DFT results

HfPtAu2 (P4/mmm); HSE12s; density of states within about 0.2 eV of the Fermi energy: 0.705 states/eV per atom; average band velocity magnitude at E<sub>F</sub>: 4.051 10⁵ m/s